DFT results

VWAgPt (space group Pmmm) was studied in rev-vdW-DF2, where its density of states N(E) averaged over approximately E<sub>F</sub> ± 0.2 eV equals 1.025 states/eV per atom and its average Fermi velocity equals 3.267 10⁵ m/s.

AuCuPd<sub>2</sub>Sc<sub>2</sub> (space group Amm2) was studied in r2SCAN+SOC, where its density of states N(E) averaged over approximately E<sub>F</sub> ± 0.2 eV equals 0.559 states/eV per atom.

CoFe<sub>5</sub> (space group Cmmm) (same cell size and shape as Fe<sub>5</sub>Ir) was studied in rev-vdW-DF2, where its density of states N(E) averaged over approximately E<sub>F</sub> ± 0.2 eV equals 0.588 states/eV per atom, its spin polarisation near the Fermi level equals -6.80 % and its maximum local spin moment equals 2.590 μB.

Within r2SCAN-L, ZnSrSi (space group P6<sub>3</sub>/mmc) is found to have a density of states N(E) averaged over approximately E<sub>F</sub> ± 0.2 eV of 0.184 states/eV per atom.

AgCu3Al4 (space group Cmmm) was studied in HSE12s+SOC, where its density of states N(E) averaged over approximately E<sub>F</sub> ± 0.2 eV equals 0.222 states/eV per atom.

Within r2SCAN, WRhNi4 (space group F-43m) is found to have a density of states N(E) averaged over approximately E<sub>F</sub> ± 0.2 eV of 0.987 states/eV per atom, an intraband plasma frequency ω<sub>p</sub> (isotropic average) of 3.118 eV and a direction-averaged ρλ of 10.72 10⁻¹⁶ Ω m².

Mg<sub>5</sub>Au (space group P-62m) was studied in MS-B86bl, where its density of states N(E) averaged over approximately E<sub>F</sub> ± 0.2 eV equals 0.274 states/eV per atom.

Al<sub>2</sub>NiAgTi<sub>2</sub> (space group P-6m2) was studied in LDA, where its density of states N(E) averaged over approximately E<sub>F</sub> ± 0.2 eV equals 0.950 states/eV per atom.

AuPtScMg (space group F-43m) was studied in LDA, where its density of states N(E) averaged over approximately E<sub>F</sub> ± 0.2 eV equals 0.470 states/eV per atom and its average Fermi velocity equals 8.121 10⁵ m/s.

Within HISS+SOC, WHf<sub>2</sub>B<sub>2</sub> (space group P4/mbm) is found to have a density of states N(E) averaged over approximately E<sub>F</sub> ± 0.2 eV of 0.337 states/eV per atom.

Cu<sub>2</sub>RhSc (space group I4/mmm) was studied in PBEsol, where its density of states N(E) averaged over approximately E<sub>F</sub> ± 0.2 eV equals 0.304 states/eV per atom, its average Fermi velocity equals 4.612 10⁵ m/s, its arithmetic mean of the Voigt and Reuss shear moduli equals 66.31 GPa, its Young's modulus (Voigt–Reuss–Hill average) equals 173.9 GPa, its elastic modulus C<sub>11</sub> equals 211.6 GPa and its elastic modulus C<sub>12</sub> equals 144.5 GPa.

Within vdW-DF3-opt1, L12 zirconium trialuminide (P = 6 GPa) is found to have a density of states N(E) averaged over approximately E<sub>F</sub> ± 0.2 eV of 0.438 states/eV per atom and an average Fermi velocity of 7.307 10⁵ m/s.

AlAuFeTa (space group F-43m) was studied in LDA (remark: not the ground state), where its density of states N(E) averaged over approximately E<sub>F</sub> ± 0.2 eV equals 0.710 states/eV per atom, its average Fermi velocity equals 3.514 10⁵ m/s, its spin polarisation near the Fermi level equals -25.39 % and its maximum local spin moment equals 1.273 μB.

Within PBEsol+D3(BJ), Cu<sub>2</sub>MgCa<sub>3</sub> (space group P4/mmm) ((100)-plane biaxial strain: +1%, cell clamped out of plane) is found to have a density of states N(E) averaged over approximately E<sub>F</sub> ± 0.2 eV of 0.831 states/eV per atom.

MgZrCo (space group Cmcm) was studied in LDA, where its density of states N(E) averaged over approximately E<sub>F</sub> ± 0.2 eV equals 0.637 states/eV per atom.

Al<sub>2</sub>ZnMo (space group I-4m2) was studied in LAK, where its density of states N(E) averaged over approximately E<sub>F</sub> ± 0.2 eV equals 0.112 states/eV per atom.